First-principles data

| Formula | System | Method | Remark | Result |
|---|---|---|---|---|
| Sn_Ga near the a-HfO2/a-InGaZnO4 interface | z = 1.1 Å into a-InGaZnO4 (z = 0 at interface 1), bonding neighbors: 5 O | HSE | one site in one model | net spin moment (charge state +1) 0.00 μB; length of the Sn atom's shortest bond, to O (charge state +1) 1.931 Å; intrinsic atomic orbital (IAO) charge of the Sn atom (charge state +1) 1.71 e |
| Al-for-Sn substitution in a freestanding monolayer of SnO | - | HSE | such sites, shapes and spins missed their lab check | net spin moment (charge -1) 0.0 μB; distance from the Al atom to its nearest neighbour, O (charge -1) 1.70 Å; Bader charge of the Al atom (charge -1) 2.55 e |
| In substituting for Si, plus added H, near the SiO2/Si(001) interface in structural model 3 | depth in Si = 3.4 Å, relative to interface 1 | HSE | one site in one model; the passivant doesn't stay bonded at the defect; its rebonding leaves an atom further out short of a bond; its depth differs with its charge | net spin moment (charge state -2) 0.00 μB |
| a regular Si atom (as a self-trapping site) near the interface of SiO2 on the polar faces of 4H-SiC (model 3) | 1.9 Å into the amorphous SiO2 from interface 2, the C face, (000-1), of 4H-SiC against SiO2, at a site bonded to 4 O | HSE | one site in one model | net spin moment (charge state 0) 0.00 μB |
| F-decorated N dangling bond with two Si neighbours near the interface of Si3N4 on the polar surfaces of GaN | 1.8 Å deep in a-Si3N4 on N-face GaN (000-1), interface 2 | HSE | one site in one model | net spin moment (charge state +1) 1 μB; length of the F atom's shortest bond, to N (charge state +1) 1.447 Å; intrinsic atomic orbital (IAO) charge of the F atom (charge state +1) -0.23 e; largest Hirshfeld spin of one atom, on N (charge state +1) 0.76 μB |
| Hf_In near the a-HfO2/a-In3GaZn2O8 interface | z = 3.1 Å into a-In3GaZn2O8 (z = 0 at interface 1), bonding neighbors: 5 O | HSE | one site in one model | net spin moment (charge state +1) 0.00 μB; length of the Hf atom's shortest bond, to O (charge state +1) 1.961 Å; intrinsic atomic orbital (IAO) charge of the Hf atom (charge state +1) 1.55 e |
| single Cl atom adsorbed on free-standing monolayer 2H-MoS2 under −2% biaxial strain | - | HSE | such sites, shapes and spins missed their lab check | net spin moment (charge +1) 0.0 μB; distance from the Cl atom to its nearest neighbour, S (charge +1) 1.99 Å; height of the Cl atom above the sheet's outer atomic plane (charge +1) 1.89 Å; Bader charge of the Cl atom (charge +1) -0.13 e; net spin moment (charge 0) 1 μB; distance from the Cl atom to its nearest neighbour, S (charge 0) 2.45 Å |
| N vacancy near the interface of SiO2 on the polar faces of Al0.25Ga0.75N | 3.9 Å into the Al0.25Ga0.75N from interface 1, the metal face, (0001), of Al0.25Ga0.75N against SiO2, at a site bonded to 2 Al + 2 Ga | HSE | one site in one model | net spin moment (charge state -1) 0.00 μB; shortest distance across the vacancy, Al-Ga (charge state -1) 2.80 Å |
| O vacancy decorated with NH near the interface of amorphous SiO2 on amorphous InGaZnO4 | 2.2 Å into the a-InGaZnO4 from interface 1 | HSE | one site in one model | net spin moment (charge state +1) 1 μB; largest Hirshfeld spin of one atom, on N (charge state +1) 0.77 μB |
| As vacancy near the interface of In0.5Al0.5As strained in-plane to the In0.5Ga0.5As(001) lattice | depth in In0.5Ga0.5As = 6.6 Å relative to interface 1, first-shell neighbours 2×Ga, 2×In | HSE | one site in one model | net spin moment (charge state -1) 0.00 μB; shortest distance across the vacancy, Ga-In (charge state -1) 2.83 Å |
| one F atom on free-standing monolayer h-BN, four-atom hole around one N (that N and its three neighbours removed) | TS geometry for crossing the membrane | HSE06-D3(BJ) on r2SCAN+rVV10 geometries | bonds of the sheet break open | net spin moment 1 μB; theoretical gap between the filled and empty levels at Γ (in a periodic sheet of 68 atoms) 2.01 eV |
| V_O–H complex near the a-HfO2/a-Al2O3 interface | 0.9 Å into the a-Al2O3 from interface 1 | HSE | one site in one model | net spin moment (charge state -1) 0.00 μB; length of the H atom's shortest bond, to Al (charge state -1) 1.796 Å; intrinsic atomic orbital (IAO) charge of the H atom (charge state -1) -0.27 e |